Simulation summary

According to r2SCAN+rVV10, a single Ru adatom on one layer of pseudomorphic Mo on W(110) (remark: the added element's arrangement is assumed) has an adatom–Mo bond length (shortest) at the lowest-barrier diffusion transition state of 2.32 angstrom, a height h at the TS of the most favorable hop, above the top atom of the clean surface of 1.80 angstrom, a q_Bader at the saddle point of the easiest hop of -0.57 e and an abs(m_s) of the adatom from Hirshfeld partitioning, saddle point of the lowest-barrier hop of 0.33 Bohr magnetons.
According to r2SCAN+rVV10, a single Ru adatom on Mo(110) with Ti in a quarter of its top layer (remark: the added element's arrangement is assumed) has a nearest-neighbour distance to Mo at the preferred adsorption site of 2.37 angstrom, an adsorption height at the most stable site, measured from the clean surface's topmost atom of 1.71 angstrom, a Bader charge at the preferred adsorption site of -0.74 e and an absolute Hirshfeld spin moment of the adatom at its most stable site of 0.00 Bohr magnetons.
According to r2SCAN+rVV10, the Cu adatom on pseudomorphic 2 ML Mo/Ta(110) (remark: the added element's arrangement is assumed) has an adatom–Mo bond length (shortest) at the lowest-barrier diffusion transition state of 2.47 angstrom, a height h at the TS of the most favorable hop, above the top atom of the clean surface of 1.91 angstrom, a q_Bader at the saddle point of the easiest hop of -0.28 e and an abs(m_s) of the adatom from Hirshfeld partitioning, saddle point of the lowest-barrier hop of 0.00 Bohr magnetons.